{"compound": "monoclinic Nb2CrSe2S4", "space_group": "Pm, #6", "method": "r2SCAN+rVV10", "Cr 3d partial density of states at the Fermi level per eV per Cr atom": 0.57, "Nb 4d partial density of states at the Fermi level per eV per Nb atom": 0.54, "Se 4p partial density of states at the Fermi level per eV per Se atom": 0.16, "S 3p partial density of states at the Fermi level per eV per S atom": 0.062}